DFT results

Pb4As2S6ICl in Pmn21, #31; r²SCAN+rVV10 shifted to the HSE06 gap; refractive index na at 589 nm 3.00; refractive index n along [010] at λ = 589 nm 3.12; real part of the refractive index for E ∥ c at 589 nm 3.18
Rb2Ge4O7 in P-3m1, #164; r²SCAN shifted to the HSE06 gap; ordinary-ray index of refraction at a wavelength of 589 nm 1.85; real part of the refractive index for E ∥ c at 589 nm 1.79
GeSb2Se4 in R-3m; r²SCAN+rVV10 shifted to the HSE06 gap; ordinary-ray index of refraction at a wavelength of 589 nm 5.53; real part of the refractive index for E ∥ c at 589 nm 6.67
TiNiK2S4 in C2/c, #15; r²SCAN+rVV10 shifted to the HSE06 gap; refractive index n along [010] at λ = 589 nm 2.16; principal index of refraction at λ = 589 nm with vibration direction 13° from c 2.21; n(589 nm) at 10° from the a axis 2.55